A neutral indium vacancy in tetragonal In1 Mg5 Rh4 [P4/mmm] (40-atom cell, from the pure elements) was studied in r²SCAN, where its ΔE_f equals 0.93 eV. Within r²SCAN, Nb4Co3IrPb4 [P-43m] is found to have a V/N of 18.9 Å^3/atom. trigonal As1 Ba3 Bi1 S8 [P3m1] was studied in r²SCAN, where its V/N equals 28.6 Å^3/atom. A (001)-oriented surface of orthorhombic Nb1 Pt1 Si1 [Pnma] (7.4 Å film) was studied in r²SCAN, where its mean density of states in a window of roughly ±0.2 eV centred on E_F equals 0.695 states/eV per atom.